We ran DFT (r2SCAN) on an In atom (bonded to 5 O; 3.40 Å from the defect) at an O vacancy (charge 0; the missing O was bonded to 2 In and 1 Zn; nearest metals In at 1.2 Å, In at 2.1 Å, Zn at 2.2 Å, Zn at 3.1 Å and In at 3.4 Å) in indium zinc oxide (amorphous, 5 In per 1 Zn) (remark: such values missed their lab check, which had only other elements; a learned potential made the glass) and found that its C_Q (e²qQ/h) of ¹¹⁵In is 316 MHz and its η$_{Q}$ is 0.52. When a bismuth–silicon defect pair (Bi$_{Si}$–Si$_{i}$) in Si-I (spin state with total moment 1 μB for defect charge +2 and 0 μB for defect charge +1, metastable form of the defect at charge +2) is calculated with DFT (r2SCAN) (remark: one charge is never the lowest (negative U); the pair isn't bound at some charges; one vibration describes it poorly; such barriers missed their lab check, and real ones can be far lower), the ΔE$_{b}$ for hole capture, q = +1 (classical, from potential energy curves along the configuration coordinate) is 0.18 eV. When the reaction Co(iPr-amd)2* + H* → Co(iPr-amd)* + HiPr-amd* on Co(0001) (HiPr-amd: N,N'-diisopropylacetamidine, iPr-amd: N,N'-diisopropylacetamidinate) is calculated with harmonic transition-state theory on optB88-vdW//rev-vdW-DF2 (remark: the same calculation in rev-vdW-DF2 missed its lab check on barriers; DFT didn't follow the whole path), the log10 of the site-normalized backward rate constant in s⁻¹ at unit coverages, 300 °C is 7.2. We ran RPBE on r²SCAN geometries on a substitutional sodium impurity at the silicon site (Na$_{Si}$) in NbSi$_{2}$ (P6$_{2}$22) (remark: not checked against measurements) and found that its Na impurity formation energy, referenced to bulk Na and bulk Si is 3.29 eV. We ran PBEsol on r²SCAN geometries on a substitutional germanium impurity at the ruthenium site (Ge$_{Ru}$) in RuTi (Pm$\bar{3}$m) (remark: not checked against measurements) and found that its Ge impurity formation energy, referenced to bulk Ge and bulk Ru is 0.96 eV. When the nickel interstitial (Ni$_{i}$) in α-BeO (most stable configuration on the diffusion path) is calculated with hybrid DFT (HSE06) (remark: a rival form or path lies close; not checked against measurements), the defect relaxation volume for q = 0 is 17.0 Å^3. We ran transition-state theory with Eckart tunneling on CCSD(T)//ωB97X-D3(BJ) on the protolysis reaction ScBr$_{3}$(g) + CH$_{3}$C(O)OH(g) → Sc(CH$_{3}$C(O)O)Br$_{2}$(g) + HBr(g) (remark: the same calculation in ωB97M-V missed its lab check on rates; in ωB97M-V at 300 °C it's limited by collisions, so only an upper bound; overstated, as the saddle lies below the reactants; its basis overbinds saddles with such heavy atoms, so the barrier is probably too low) and found that its decadic logarithm of the reaction rate constant in cm³ per molecule per second at 100 °C in the high-pressure limit is -9.5, its decadic logarithm of the reaction rate constant in cm³ per molecule per second at 200 °C in the high-pressure limit is -9.5, its decadic logarithm of the reaction rate constant in cm³ per molecule per second at 300 °C in the high-pressure limit is -9.4 and its decadic logarithm of the reaction rate constant in cm³ per molecule per second at 400 °C in the high-pressure limit is -9.4. When WC (P$\bar{6}$m2) (WC-type, uniaxial compression along [10$\bar{1}$0], other stress components relaxed) is calculated with DFT (r2SCAN), the ε$_{trans}$ along [$\bar{1}$2$\bar{1}$0] at ε$_{axial}$ = −12% is 5.8 % and the ε$_{trans}$ along [$\bar{1}$2$\bar{1}$0] at ε$_{axial}$ = −14% is 7.5 %. When an O atom (bonded to C, and to 2 Ta of the surface) of intact adsorbed hexafluoroacetylacetone (enol) on bare Ta(110) surface (surface coverage 0.81 nm⁻²) is calculated with RPBE ΔSCF on r²SCAN+rVV10 geometries (remark: not checked against measurements), the core-level O 1s binding-energy shift (relative to O bonded to C in gaseous Hhfac, after adding the adsorbate-free surface's work function) is -2.14 eV. When the gas-phase formation of GaH$_{2}$F and SiH$_{3}$F from GaHF$_{2}$ and SiH$_{4}$ via ligand exchange is calculated with CCSD(T)//ωB97X-D3(BJ) (remark: not checked against measurements), the enthalpy change from reactants to products at 298 K is -36.1 kJ/mol. We ran ωB97X-D3(BJ) on the gas-phase oxidative addition IrH(CO)3 + Si2H6 → IrH(SiH3)2(CO)3 and found that its cleaved Si-Si bond distance in the product is 3.08 angstrom, its Mayer bond index of the former Si–Si bond in the product is 0.20, its interatomic distance of the shorter new Ir-Si bond in the product is 2.42 angstrom, its MBO of the shorter newly formed Ir–Si bond in the product is 0.68, its d(Ir-Si), longer new bond, product is 2.43 angstrom and its Ir-Si Mayer bond order of the longer new bond in the product is 0.70. When the reaction CoH(PF3)4(g) + 2 SiH3CH3(g) → CoSi2(s) + 4 PF3(g) + 5/2 H2(g) + 2 CH4(g) is calculated with RPBE//rev-vdW-DF2 (remark: this method missed its lab check, putting depositions too far uphill), the ZPE-uncorrected reaction energy (electronic energies only) is -0.47 eV, the Gibbs free energy change at 200 °C for gaseous reactants and products each at 1 bar is -4.22 eV, the Gibbs free energy change at 300 °C for gaseous reactants and products each at 1 bar is -4.94 eV and the Gibbs free energy change at 400 °C for gaseous reactants and products each at 1 bar is -5.65 eV. We ran harmonic transition-state theory on r²SCAN+rVV10//rev-vdW-DF2 on AlH(CH$_{3}$)$_{2}$(ads) → Al(CH$_{3}$)$_{2}$(ads) + H(ads) on Al/Cu-terminated θ-CuAl$_{2}$(101) (remark: the same calculation in rev-vdW-DF2 missed its lab check on barriers; it probably has a faster way to split) and found that its log10 of the forward rate constant in s⁻¹ at 200 °C is 12.7, its log10 of the forward rate constant in s⁻¹ at 300 °C is 12.9, its log10 of the forward rate constant in s⁻¹ at 400 °C is 13.0, its log10 of the site-normalized backward rate constant in s⁻¹ at unit coverages, 300 °C is 10.6 and its log10 of the fraction of gas-phase collisions with the surface that lead to reaction at 300 °C is 0.0. We ran rev-vdW-DF2 on adsorbed SiHCl$_{2}$ on the Ni-terminated δ-phase Ni$_{2}$Si(100) slab (lattice parameters b < a < c) with a preadsorbed Cl coverage of 5.7 nm⁻² (cell cross-section 1.05 nm^2) (remark: this method missed its lab check on clean surfaces; the layer rearranges into a higher form than its reference, and a lower one may exist) and found that its formation energy relative to HCl(g), SiH$_{4}$(g) and H$_{2}$(g) is -2.79 eV and its adsorption energy difference from the bare surface (positive if weaker) is 0.59 eV. We ran B3LYP-D4/C-PCM on the second transition state in the aqueous cleavage of the Hf-O bond of Hf(OH)3-OHf(OH)3 (a cluster model of HfO2) by two HF (3 further explicit waters, etchant at 1 mol/L, its parts already together, a path on which the metal first binds the new group; at this point: Hf-F forms) and found that its length of the Hf–O bond to the leaving group is 2.146 angstrom, its imaginary frequency magnitude is 117 cm⁻¹, its length of the forming Hf–F bond is 2.842 angstrom and its angle between the forming bond and the leaving-group bond is 76 °. We ran DFT (r2SCAN) on a bismuth–phosphorus defect pair (Bi$_{Ge}$–P$_{Ge}$) in Ge-I (total magnetic moment 1 μB for q = +1 and 0 μB for q = 0) (remark: one charge is never the lowest (negative U); it has rearranged away from the named sites; one vibration describes it poorly; from an extrapolated curve; such values missed their lab check) and found that its S (q = +1, from the q = 0 geometry) is 42 and its S (q = 0, from the q = +1 geometry) is 23. We ran optB86b-vdW on r²SCAN geometries on the chromium interstitial (Cr$_{i}$) in Nb (Im$\bar{3}$m) (remark: not checked against measurements) and found that its solution energy of Cr relative to bulk Cr is 3.09 eV. When oxygen interstitial near the interface between orthorhombic Hf$_{0.5}$Zr$_{0.5}$O$_{2}$(100) and amorphous SiO$_{2}$ (0.2 Å into the orthorhombic Hf0.5Zr0.5O2 from interface 1, bonded to 1 Hf + 2 Zr at charge +1, bonded to 1 Hf + 2 Zr at charge -2) is calculated with hybrid DFT (HSE06) (remark: one site in one model; the defect moves or rebonds away from this site; this method missed its lab check; includes rebonding), the unrelaxed +1 → 0 transition level above the valence band of orthorhombic Hf$_{0.5}$Zr$_{0.5}$O$_{2}$ is 3.69 eV, the E$_{rel}$ (q: +1 → 0, after the vertical transition) is 1.89 eV and the mass-weighted displacement ΔQ between charge states +1 and 0 is 7.4 amu^½ Å. We ran r²SCAN on r²SCAN+rVV10 geometries on an N atom (in C8H24N4Ta; bonded to 2 C and Ta; one of 4 alike) of the adsorbed product of the step O-H* + Ta(NMe2)5 → O-Ta(NMe2)4* + HNMe2 on hydroxylated β-Ga$_{2}$O$_{3}$(010) surface with 5.8 terminal and 5.8 bridging OH groups per nm² (surface coverage 0.73 nm⁻²) (remark: the product may have lower forms) and found that its N Bader charge (ground state) is -1.27 e, its Q$_{Bader}$ of N (final state, incl. core-hole charge) is -1.20 e, its adsorbate's uptake of Bader electrons in response to core ionisation (overstates the charge transfer) is 0.13 and its initial-state ΔBE(N 1s) range across like atoms (max − min) is 0.44 eV. We ran rev-vdW-DF2 on SiH$_{3}$CH$_{3}$ on Si-terminated tetragonal MoSi$_{2}$(112) with 16.9 preadsorbed F atoms per nm² (cell cross-section 1.24 nm^2) (remark: the surface itself rearranges; the layer has a lower arrangement that the search missed; may include a further rebuilding of the surface) and found that its q$_{ads}$ (Bader) is 0.02 e, its change in surface work function after adsorption is 0.03 eV and its harmonic ν$_{max}$ of the adsorbate is 3040 cm⁻¹. When the reaction C2H6* → 2 CH3* on Al/Cu-terminated η2-CuAl(001) (axes b < c < a) is calculated with rev-vdW-DF2 (remark: this method missed its lab check), the activation energy (E$_{a}$) relative to the adsorbed reactant state is 2.29 eV and the E$_{a}$,app (from the gas-phase reactant) is 2.07 eV. When the cleavage of the Si–Si bond in the Si cluster model SiF$_{3}$-SiH$_{2}$OH by HF in water (associative pathway, 3 additional explicit waters, etchant concentration 1 mol/L) is calculated with DLPNO-CCSD(T)/CBS//B3LYP-D4 plus ωB97M-V/SMD solvation (remark: this method missed its lab check; the change with temperature is unreliable), the base-10 logarithm of the per-bond Eyring rate in s⁻¹ at 80 °C and an etchant concentration of 1 mol L⁻¹ is -3.0. We ran r²SCAN + T-matrix and Boltzmann transport on the iron interstitial (Fe$_{i}$) in α-Al$_{2}$O$_{3}$ (q = +1, S = 3/2, without phonon–carrier scattering, orientational average) (remark: this method missed its lab check on dopants that give free carriers; the defect's scattering is probably a little low; leaves out scattering by the defect's spin or reorientation) and found that its critical defect density n$_{c}$ for a 10% loss of lattice thermal conductivity (LTC) at room temperature is 2.2e+19 per cm³ and its critical defect density n$_{c}$ for a 50% loss of lattice thermal conductivity (LTC) at room temperature is 3.4e+20 per cm³. We ran r²SCAN on HSE06 geometries on a substitutional manganese impurity at the silicon site (Mn$_{Si}$) in sinoite (Si$_{2}$N$_{2}$O) (charge +1, spin 1, about C1 symmetry, nucleus: Mn with 1 O at 1.68 Å and 3 N at 1.75 to 1.76 Å, part of the defect and with the most spin) and found that its spin density integrated over the atom's Voronoi cell is 1.784 electrons.